DFT results

Crystal; Space group; Theory; Remark; ΔE relative to P213 [meV/atom]
AlPt; C2/m; LDA; doubtful: it includes the strain energy of another functional's geometry; 71.99
CoSi; P63/mmc; LAK; doubtful: it includes the strain energy of another functional's geometry; 318.4